tetragonal Ag2CdO7V2 in P-421m, No. 113 was studied in r²SCAN, where its maximum local spin moment equals 0.000 μ_B.

Within LDA, CoAuCuIn in F-43m is found to have a D_calc of 12.81 g/cc, a mean nearest-neighbour (NN) spacing of 2.634 Å, a unit-cell edge length a of 6.083 Å and an average nearest-neighbor distance at the 8-coordinate Au site of 2.634 Å.

rhombohedral lithium metaniobate in R3c, No. 161 (-0.75% biaxial strain in the (0001) plane) was studied in PBE (remark: doubtful), where its average electron effective mass equals 1.14 m0.

Within r²SCAN, a free-standing 2D crystal of stannic sulfide (+1.5% biaxial strain in its plane) is found to have a mean nearest-neighbour (NN) spacing of 2.590 Å, a thickness excluding van der Waals radii of 2.887 Å, a shortest Sn–neighbor distance in the first coordination shell of 2.590 Å and a first-shell Sn bond distance (max.) of 2.590 Å.